Calculated properties

MACE-MPA-0 (machine-learned potential) run on CdSnO3 in C2/m, neutral Sn-on-Cd antisite, 30-atom cell, from the pure elements finished: formation energy = -0.31 eV
MACE-MPA-0 (machine-learned potential) run on Si3CGe2 in P3m1, neutral Ge_{Si} defect (next to 3 C and 1 Ge), relative to the pure elements, supercell of 24 atoms finished: formation energy = 0.01 eV
PBE+D3(BJ) run on Al2SeS, neutral Al_{Se} defect in a sheet, relative to the pure elements, supercell of 36 atoms (remark: doubtful: it includes the strain energy of another functional's geometry) finished: formation energy = 4.03 eV
LAK run on In3GaAs2Sb2 in Pm, neutral V_{In} defect (site 1 of 3), relative to the pure elements, supercell of 32 atoms (remark: doubtful: it includes the strain energy of another functional's geometry) finished: formation energy = 1.36 eV
MACE-MPA-0 (machine-learned potential) run on Hf4C3N in Pm-3m, neutral N vacancy, 32-atom cell, from the pure elements finished: formation energy = 4.33 eV
SevenNet-l3i5 (machine-learned potential) run on MgZn5O6 in P3m1, neutral Mg_{Zn} defect (site 5 of 5), relative to the pure elements, supercell of 36 atoms finished: formation energy = -2.39 eV
PET-OMAD-S (machine-learned potential) run on GeSi5C5Sn in P3m1, neutral V_{Si} defect (site 2 of 5), relative to the pure elements, supercell of 36 atoms finished: formation energy = 6.72 eV
PBE run on NaCl-type calcium telluride, neutral V_{Ca} defect, Te-rich case, periodic cell with 32 atoms finished: formation energy = 1.91 eV
rev-vdW-DF2 run on Mo3SnS8 in P-6m2, neutral V_{S} defect (site 1 of 4), relative to the pure elements, supercell of 36 atoms finished: formation energy = 3.48 eV
PBE run on SrCuP in P63/mmc, neutral V_{P} defect, relative to the pure elements, supercell of 24 atoms (remark: doubtful: it includes the strain energy of another functional's geometry) finished: formation energy = 3.79 eV
SevenNet-0 (machine-learned potential) run on TaSSe in P63mc, neutral H_{i} defect, relative to the pure elements, supercell of 24 atoms (remark: doubtful: it includes the strain energy of another functional's geometry) finished: formation energy = 1.02 eV
r2SCAN run on NiCu2 in I4/mmm, neutral V_{Ni} defect, Cu-rich case, periodic cell with 27 atoms (remark: doubtful) finished: formation energy = 1.31 eV
PBEsol run on In2Ga8As5Sb5 in P1, neutral V_{As} defect (site 5 of 5), relative to the pure elements, supercell of 40 atoms (remark: doubtful) finished: formation energy = 2.07 eV
PBEsol run on Hf2ZrTiO8 in P2, neutral Ti_{Hf} defect (site 2 of 2), relative to the pure elements, supercell of 36 atoms (remark: doubtful) finished: formation energy = 1.68 eV
r2SCAN run on matlockite-type BaFCl in P4/nmm, neutral V_{F} defect, relative to the pure elements, supercell of 24 atoms (remark: doubtful: it includes the strain energy of another functional's geometry) finished: formation energy = 6.71 eV
rSCAN run on YSc3B8 in P6/mmm, neutral B vacancy (site 2 of 2), 24-atom cell, from the pure elements (remark: doubtful: it includes the strain energy of another functional's geometry) finished: formation energy = 2.84 eV
PBEsol run on Zn4Te2SeS in P-42m, neutral S_{Se} defect, relative to the pure elements, supercell of 32 atoms finished: formation energy = -0.15 eV
PET-OMat-S (machine-learned potential) run on NiPtCd2Al8 in P2/m, neutral V_{Cd} defect (site 2 of 2), relative to the pure elements, supercell of 24 atoms finished: formation energy = 0.21 eV
RPBE run on YbC6 in P63/mmc, neutral V_{C} defect, C-rich case, periodic cell with 56 atoms (remark: doubtful: it includes the strain energy of another functional's geometry) finished: formation energy = 3.60 eV
PET-OMAD-S (machine-learned potential) run on YCu4Al8 in Immm, neutral V_{Al} defect (10-fold site), relative to the pure elements, supercell of 26 atoms finished: formation energy = 0.68 eV
PET-OMat-S (machine-learned potential) run on Cr6CdGe in Pm-3, neutral Ge vacancy, 32-atom cell, from the pure elements finished: formation energy = 3.17 eV
PBE run on WGeSi in I4mm, neutral Ge-on-Si antisite, 27-atom cell, from the pure elements (remark: doubtful: it includes the strain energy of another functional's geometry) finished: formation energy = 0.76 eV
LDA run on nickel monosulfide (NiS) in P-3m1, neutral V_{S} defect, Ni-rich case, periodic cell with 36 atoms (remark: doubtful: it includes the strain energy of another functional's geometry) finished: formation energy = 0.63 eV
PBE run on Pt4GeSi3 in Pmc21, neutral Pt_{i} defect, relative to the pure elements, supercell of 32 atoms finished: formation energy = 1.51 eV
MACE-MPA-0 (machine-learned potential) run on AgScS2 in R3m, neutral V_{S} defect (4-fold site), relative to the pure elements, supercell of 28 atoms finished: formation energy = 2.84 eV
PBE run on InGaSeTe, neutral Te_{Se} defect in a sheet, relative to the pure elements, supercell of 36 atoms finished: formation energy = 0.41 eV
MACE-MPA-0 (machine-learned potential) run on MgZnO2 in P-4m2, neutral V_{Zn} defect, relative to the pure elements, supercell of 32 atoms finished: formation energy = 4.36 eV
PBE+D4 run on InGa3Se3S in P3m1, neutral H_{i} defect, relative to the pure elements, supercell of 32 atoms (remark: doubtful: it includes the strain energy of another functional's geometry) finished: formation energy = 1.41 eV
SevenNet-l3i5 (machine-learned potential) run on Cs4TiGeCl12 in R-3m, neutral O interstitial, 36-atom cell, from the pure elements finished: formation energy = 0.44 eV
r2SCAN run on rock salt lanthanum monoselenide, neutral La_{i} defect, Se-rich case, periodic cell with 32 atoms finished: formation energy = 9.74 eV
PET-OMat-S (machine-learned potential) run on NbW2CN2 in P3m1, neutral V_{N} defect (next to 6 W), relative to the pure elements, supercell of 24 atoms finished: formation energy = 1.57 eV
MACE-MPA-0 (machine-learned potential) run on NbMoN2 in P63/mmc, neutral Nb_{Mo} defect, relative to the pure elements, supercell of 32 atoms finished: formation energy = -1.21 eV